Calculated properties

crystal  symmetry  case  theory  remark  defect formation enthalpy ΔHf [eV]
magnesium zinc oxide Mg4ZnO5  R-3m, No. 166  neutral Zn-on-Mg antisite defect (Zn(Mg)) (site 2 of 2), 40-atom cell, from the pure elements  DFT-PBEsol  -  2.84
niobium selenide NbSe2  P63/mmc, No. 194  neutral H interstitial defect (H(i)), 24-atom cell, Nb-rich  revTPSS  doubtful: it includes the strain energy of another functional's geometry  -0.57